DFT results

Calculations on an In atom (with a share of the trapped electrons; neighbours O at 2.20, 2.22, 2.23 and 2.40 Å; nearest metal In at 2.94 Å; 3.37 Å from the defect) at interstitial H (charge -1; as a hydroxyl; nearest metals In at 2.4 Å, In at 2.7 Å, In at 2.7 Å, In at 3.3 Å and In at 3.4 Å) in amorphous In-Zn mixed oxide with a molar In-to-Zn ratio of 2:1 with r2SCAN ΔSCF (remark: not checked against measurements; a learned potential made the glass; it may ionize in a larger cell; metals trap two of the electrons, and in HSE06 such forms are almost never as stable as charge +1; without the cell's charged background, about 0.2 eV higher per unit of positive charge) yield an In 3d core-level binding energy shift relative to the In average in the defect-free film of -0.35 eV.

Calculations on an In atom (with a share of the trapped electrons; neighbours O at 2.04, 2.13, 2.16 and 2.38 Å; nearest metal In at 2.83 Å; 2.45 Å from the defect) at interstitial H (charge -1; as a hydroxyl; nearest metals In at 2.4 Å, Zn at 2.5 Å, In at 2.7 Å, In at 2.9 Å and In at 2.9 Å) in amorphous In-Zn mixed oxide with a molar In-to-Zn ratio of 5:1 with r2SCAN ΔSCF (remark: not checked against measurements; a learned potential made the glass; it may ionize in a larger cell; metals trap two of the electrons, and in HSE06 such forms are almost never as stable as charge +1; without the cell's charged background, about 0.2 eV higher per unit of positive charge) yield an In 3d core-level binding energy shift relative to the In average in the defect-free film of -0.47 eV.

With r2SCAN ΔSCF, we obtain for an In atom (with a share of the trapped electrons; neighbours O at 2.09, 2.14, 2.14 and 2.28 Å; nearest metal In at 3.08 Å; 1.81 Å from the defect) at an O vacancy with one H 3.8 Å away (charge -1; as H on metal; the missing O was bonded to 3 In; the metals nearest to the vacant site are In at 1.8 Å, In at 1.9 Å, In at 2.2 Å, In at 3.5 Å and In at 3.5 Å) in In₂O₃ (amorphous) (remark: not checked against measurements; a learned potential made the glass; it may ionize in a larger cell; metals trap two of the electrons, and in HSE06 such forms are almost never as stable as charge +1; without the cell's charged background, about 0.2 eV higher per unit of positive charge) an In 3d core-level binding energy shift relative to the In average in the defect-free film of -0.21 eV.